Computed values

1. Ni(CO)4* → Ni(CO)3* + CO* on Al-terminated NiAl(100): rev-vdW-DF2 (remark: this method puts whole depositions too far uphill) reaction energy with each species adsorbed separately -1.05 eV